Computed values

an O vacancy with added H near the interface of amorphous ZrO2 on amorphous Al2O3 (5.2 Å into the amorphous Al2O3 from interface 1) was studied in r2SCAN (remark: one site in one model; a metastable level in HSE06; the glass itself may hold the carrier; the passivant doesn't stay bonded at the defect; a nearby site is lower; a lower state of another sort isn't counted; includes a wider rearrangement of the stack; its depth differs with its charge; the same calculation in HSE06 missed its lab check), where its +3/+2 CTL referenced to the VBM of amorphous ZrO2 equals 3.80 eV.
The band of the N-H stretch of hydrogen-bonded NH bonded to three Al (one mode per cell) at the reacting site after the step O-H* + HfCl4 → O-HfCl3* + HCl on AlN(10-10) with 1 ML OH atop surface Al and 1 ML H atop surface N (one per site) (simulation cell of 0.9 nm²) was studied in PBEsol (remark: the product may have lower forms), where its harmonic frequency equals 3138 cm⁻¹.